{"formula": "SrTiO3", "sg": "Imma", "xc": "GW (G₀W₀@HSE06)", "calculated widest gap near the Fermi level [eV]": 3.697, "calculated gap between filled and empty levels [eV]": 3.697, "observed": "SrTiO3 (cubic perovskite): band gap = 3.25 eV (indirect)"}
{"formula": "Ti2GeN", "sg": "R-3m", "case": "neutral vacant nitrogen site, 28-atom cell, from the pure elements", "xc": "GAM", "remark": "doubtful: it includes the strain energy of another functional's geometry", "defect formation energy [eV]": 2.4}
{"formula": "Hf3N", "sg": "P6_322", "case": "tin dopant on a hafnium site, 1 in 18", "xc": "PBEsol", "density of states within about 0.4 eV of the Fermi level [states/eV per atom]": 0.545}
{"formula": "PbHfO3", "sg": "C2/m", "case": "(110) surface, 14.9 Å film", "xc": "HSE06", "surface energy [J/m²]": 0.5}